Crystal  Symmetry  Case  Theory  Remark  Result
wurtzite Al₀.₇₅Sc₀.₂₅N(0001) sandwiched between short-circuited Co(0001) electrodes  -  8 cation planes thick, ordered alloy with zigzag chains of the rarer cation, hcp Co strained to fit the film, abrupt single-domain model, planes counted from the interface that the polarization points away from  r2SCAN+rVV10  not checked against measurements; an electrode reconstructed  avg. cation Bader charge, cation plane no. 1 2.25 e; avg. cation Bader charge, cation plane no. 2 2.27 e; avg. cation Bader charge, cation plane no. 3 2.27 e; avg. cation Bader charge, cation plane no. 4 2.27 e; avg. cation Bader charge, cation plane no. 5 2.26 e; avg. cation Bader charge, cation plane no. 6 2.26 e
ZrNi₄P₂  P4₂/mnm  cell and coordinates from the r²SCAN meta-GGA  LAK + Boltzmann transport with a constant mean free path  the same calculation in r2SCAN missed its lab check  295 K ordinary Hall coeff. (low field, B along a, − for electrons, + for holes) 0.816 ×10⁻¹⁰ m³/C; ordinary Hall coefficient R0 in the low-field limit (T = 295 K, H ∥ c, negative for electrons) 0.318 ×10⁻¹⁰ m³/C; directionally averaged low-field Hall coefficient R0 at T = 295 K 0.650 ×10⁻¹⁰ m³/C
monoclinic hafnium dioxide  P2₁/c  Hᵢ-Hᵢ complex, spin-polarized, total moment 0 μB at charge state +2 and 1 μB at charge state +1  HISS  one charge is never the lowest (negative U); the pair isn't bound at some charges; the host also self-traps holes; such values missed their lab check  emission bandwidth at 0 K for hole capture by a center of charge +1 0.56 eV
the gas-phase dissociation BuPO3H2 → CH3CH2CH2CH2P(O)OH + OH  -  parent molecule: butylphosphonic acid  ωB97M-V//ωB97X-D3(BJ)  not checked against measurements  BDE at 0 K 5.12 eV
bare Rh(111) slab  -  C atom (bonded to H, 2 C and Mg; one of 5 alike) of intact adsorbed MgCp2, at a coverage of 1.01/nm²  r2SCAN ΔSCF on r2SCAN+rVV10 geometries  not checked against measurements; partly dissociated, with a bond stretched by over 18%; at best metastable, as a reacted form is lower; a charge-transfer final state, so the main line may lie higher  core-level C 1s binding-energy shift (relative to C bonded to H, 2 C and Mg in gaseous MgCp2, after adding the adsorbate-free surface's work function) -0.47 eV; final-state (screening) part of the C 1s shift (relative to C bonded to H, 2 C and Mg in gaseous MgCp2, after adding the adsorbate-free surface's work function) -2.16 eV
Cu (copper)  Fm3̄m  pair of substitutional molybdenum (replacing copper) and interstitial nitrogen atoms, separated by 4.10 Å, 1 host atom adjacent to both, 6 Cu around N, 108-site supercell  r2SCAN  -  shortest nitrogen-copper distance 1.89 Å
single Al atom adsorbed on Ru(0001)  -  -  r2SCAN+rVV10  this method missed its lab check on barriers; the program warned about an electronic state  surface migration energy by the hopping mechanism, easiest direction 0.199 eV
amorphous Al₂SiO₅ network  -  reaction Al-O + HF → Al-F + H-O of one molecule with one Al-O bond, one representative bond, d(Al–O) = 1.8 Å, forming ∠Al–O–Al = 123° and 127°, attacked Al bound to 4 O, leaving O to 3 Al  PBE0-D3(BJ) on r2SCAN+rVV10 geometries  a learned potential made the glass  theoretical supercell bandgap at the Γ point prior to insertion of the molecule 6.47 eV
Ni₂Si (dinickel silicide)  Pnma  Ni randomly substituted for Si, 12.0 defects per 100 lattice sites, i.e. 36% of the Si sublattice  r2SCAN on PBEsol geometries  a cell changed shape, which a film might not allow  approximate relative contribution of silicon to the PDOS at EF 2 %; approximate relative contribution of nickel to the PDOS at EF 98 %
diamond cubic Si  Fd-3m  Zn on Si's site, charge 0, spin 1, about C3v symmetry  PBEsol on HSE06 geometries  the ground state is unsure; sensitive to the k-mesh  summed spin population Σρ(Si) 1.83 electrons; summed spin population Σρ(Zn) 0.17 electrons
α-AlF3  R-3c  Zr on Al's site  HSE06  this method missed its lab check on levels  ZPL energy for hole capture by the 0 charge state 7.50 eV; lattice relaxation energy for hole capture by the 0 charge state 1.40 eV; mean phonon energy Eph for capture of a hole by the 0 charge state 82 meV; HR factor S, lower limit (h⁺ capture, charge state 0) 17.1; classical activation energy for non-radiative capture of a hole by the defect with charge 0 6.63 eV; emission peak energy for radiative hole capture in charge state 0 6.10 eV
Σ9 (221)[11̄0] symmetric tilt boundary in fcc Ir  -  -  RPBE  not checked against measurements  separation energy 3.59 J m⁻²